Ta2NbSbO10 in Pm, +1% uniaxial strain along [100]
functional: PET-OMAD-S (machine-learned potential)
E_strained − E_unstrained: 1.860 meV atom⁻¹
uniaxial stress (tension positive): 3.701 GPa

cubic lead titanate in Pm-3m, started as Pm-3m
functional: r²SCAN
ΔE relative to I4/m: 24.57 meV atom⁻¹

CoIr2NiSi4 in Pm, -1.5% biaxial strain in the (001) plane
functional: GGA-PBE
DOS near EF (about ±0.2 eV): 0.301 states/eV per atom
E_strained − E_unstrained: 6.665 meV atom⁻¹
mean in-plane stress σ∥ (positive = tensile): -5.134 GPa

LaRu4P12 in Im-3, -0.8% biaxial strain in the (111) plane
functional: r²SCAN
DOS near EF (about ±0.4 eV): 0.200 states/eV per atom
E_strained − E_unstrained: 2.341 meV atom⁻¹
mean in-plane stress σ∥ (positive = tensile): -2.985 GPa